Simulation summary

## Mg₄Au₂Sn (R3̄m, No. 166)
r2SCAN+SOC results
volume per atom: 20.7 Å3/atom

## SrCaIrAuIn₄ (P1, No. 1)
DFT (r2SCAN) results
volume per atom: 24.0 Å3/atom

## Cu₂MnSiS₄ (I4̄2m, No. 121)
hybrid DFT (HSE06) results
volume per atom: 18.8 Å3/atom

## BaGaSnSb3 (P21/m)
DFT (r2SCAN) results
volume per atom: 33.6 Å3/atom